Calculated properties

Q: What does r²SCAN+rVV10 give for C16H14CdN6S4 (space group P-1)?
A: The enthalpy of formation is 0.0 eV atom⁻¹.

Task: estimate the r²SCAN result for AsO3Y (space group No. 11) (remark: elastically unstable).
Answer: second-order elastic constant C46 56.3 GPa